First-principles data

Crystal; Space group; Case; Theory; Result
tetragonal La2CoAl8; P4/mmm, tetragonal; -; MS-B86bl; electronic DOS in a window of about ±0.4 eV centered on the Fermi energy 0.344 states/eV per atom
monoclinic Y3Cu2Ga9; C2/m, monoclinic; neutral V_Cu, calculated in a cell of 28 atoms; HSE06; electronic DOS in a window of about ±0.4 eV centered on the Fermi energy 0.294 states/eV per atom
orthorhombic Cu2GeS3; Imm2, orthorhombic; Pb_Ge, 1/5 substitution; PBEsol; electronic DOS in a window of about ±0.4 eV centered on the Fermi energy 0.260 states/eV per atom
Y2MnNi4P3; P-4m2; Re substituting for Mn, 1 in 4; r2SCAN+rVV10; "electronic DOS in a window of about ±0.4 eV centered on the Fermi energy 0.538 states/eV per atom; spin polarisation near the Fermi level 7.65 %; total spin magnetic moment of the cell 12.16 Bohr magnetons; max. atomic spin moment ms 3.671 Bohr magnetons"
hexagonal Sc4InN3; P63/mmc, hexagonal; neutral Sc_i, calculated in a cell of 48 atoms; MS1; electronic DOS in a window of about ±0.4 eV centered on the Fermi energy 0.275 states/eV per atom
monoclinic W8Ir8MnCo15; Cm, monoclinic; -; HSE06; "electronic DOS in a window of about ±0.4 eV centered on the Fermi energy 0.340 states/eV per atom; spin polarisation near the Fermi level 31.57 %; max. atomic spin moment ms 3.683 Bohr magnetons"
cubic Fe5Al3; Im-3m, cubic; -; rMS-RPBEl; "electronic DOS in a window of about ±0.4 eV centered on the Fermi energy 0.909 states/eV per atom; spin polarisation near the Fermi level -28.89 %; max. atomic spin moment ms 2.215 Bohr magnetons"
tetragonal NiCu2Al; I4/mmm, tetragonal; -; rev-vdW-DF2; electronic DOS in a window of about ±0.4 eV centered on the Fermi energy 0.427 states/eV per atom
Mg2Au3Bi; P4/mmm; -; PBEsol; electronic DOS in a window of about ±0.4 eV centered on the Fermi energy 0.379 states/eV per atom
Hf4ZnInC2; P-6m2; neutral Hf vacancy (site 2 of 2), 32-atom cell; PBEsol; electronic DOS in a window of about ±0.4 eV centered on the Fermi energy 0.469 states/eV per atom
tetragonal ZrWO4; I41/amd, tetragonal; -; PBEsol; "electronic DOS in a window of about ±0.4 eV centered on the Fermi energy 0.662 states/eV per atom; VRH shear modulus G 97.22 GPa; aggregate Young's modulus Y (VRH) 262.1 GPa; C11 462.4 GPa; C12 197.9 GPa; C13 186.6 GPa"
NiAs-type AlAs; P63/mmc; -; rVV10; electronic DOS in a window of about ±0.4 eV centered on the Fermi energy 0.244 states/eV per atom